First-principles data

Task: estimate the PBEsol result for Li$_{3}$TaNb$_{2}$Co$_{3}$Al$_{3}$ in Imm2, #44.
Answer: transverse acoustic velocity v$_{T}$ in polycrystalline form 3.848 km/s and Debye temperature from elastic constants 542.9 K